Ca1 Cl6 Pd1 (space group R-3m) by rev-vdW-DF2 => average volume per atom 28 Å³ per atom
Bi2 Ga1 Hf4 Zr2 (space group Amm2) by PBEsol => average volume per atom 22 Å³ per atom
Au3 Cu3 Sn2 (space group Pmmm) by PBEsol => average volume per atom 16 Å³ per atom
Hf4 Ni1 P1 (space group P4/mcc) by r²SCAN => average volume per atom 18 Å³ per atom